hexagonal Sc<sub>6</sub>CuTeSe [P-62m, no. 189]
functional: HSE06
calculated E<sub>gap</sub>: 0.00 eV

monoclinic CdGeO<sub>2</sub> [Cm, no. 8]
functional: r2SCAN+rVV10
remark: doubtful: the cells may differ in a second way, such as a distortion that only some of them made, so their differences needn't come from the stated change
calculated E<sub>gap</sub>: 1.67 eV